r2SCAN+U+rVV10 predicts that CsTl₂TiI₆ (space group P1) has a site moments (Ti) of 0.97 μB.
r2SCAN+U gives CuMnF₆ (space group P-1) a mean Bader basin volume (Cu) of 8.6 Å³, a mean Bader basin volume (Mn) of 6.2 Å³ and a mean Bader basin volume (F) of 12.9 Å³.
r2SCAN+rVV10 predicts that Ba₂MgGa₂As₄ (space group C2/m) has an elastic constant (C11) of 71.4 GPa, an elastic constant (C12) of 21.9 GPa, an elastic constant (C13) of 30.4 GPa, an elastic constant (C22) of 117 GPa, an elastic constant (C23) of 29.4 GPa and an elastic constant (C33) of 101 GPa.
DFT-HSE06 gives RbNa₃(NO₃)₄ (space group R32) a computed least direct gap of 4.95 eV and a computed band gap with spin-orbit coupling of 4.95 eV.
DFT-r2SCAN predicts that Y2RuCu (space group Fm-3m) has a states at the Fermi level per eV per atom of its element (Y 4d) of 0.54, a states at the Fermi level per eV per atom of its element (Ru 4d) of 0.43 and a states at the Fermi level per eV per atom of its element (Cu 3d) of 0.095.
r2SCAN+rVV10 gives CsPaBr₆ (space group R-3m) a distance to the next valence band of 0.00 eV.
r2SCAN+rVV10 predicts that Na4SiSe4 (space group Pnma) has an electron density of states mass of 0.28 m_e, an effective density of conduction states at 300 K of 3.8e+18 per cm³, a distance to the next conduction band of 0.50 eV, a hole mass of 2.2 m_e, a hole density of states mass of 2.4 m_e and an effective density of valence states at 300 K of 9.1e+19 per cm³.
DFT-r2SCAN predicts that La₆CoSn₂S₁₄ (space group P3) has a field gradient Vzz (Co) of 10.6 ×10²¹ V/m², a field gradient's asymmetry (Co) of 0.00, a quadrupole coupling size (Co) of 107 MHz and a highest NQR line (Co) of 23.0 MHz.
DFT-r2SCAN predicts that Hf₂ZrNb (space group P4/mmm) has a mean Bader charge (Hf) of 0.22 e, a mean Bader charge (Zr) of 0.35 e and a mean Bader charge (Nb) of -0.79 e.
DFT-r2SCAN gives Hf₂RhIrGe₂ (space group Pmc2₁) a resistivity times mean free path along worst axis of 22.4 ×10⁻¹⁶ Ω m².
r2SCAN+rVV10 shifted to the HSE06 gap predicts that Rb₂PbHfTe₄ (space group P2/m) has a refractive index at 589 nm (nearly perpendicular to the ab plane) of 2.95, a refractive index at 589 nm (along b) of 3.92 and a refractive index at 589 nm (at 3° from a) of 5.58.
r2SCAN+rVV10 predicts that LaPSe4 (space group P21/m) has a field gradient Vzz (La) of -7.86 ×10²¹ V/m², a field gradient's asymmetry (La) of 0.76, a quadrupole coupling size (La) of 39.2 MHz, a highest NQR line (La) of 7.87 MHz, a field gradient Vzz (P) of -1.74 ×10²¹ V/m² and a field gradient's asymmetry (P) of 0.69.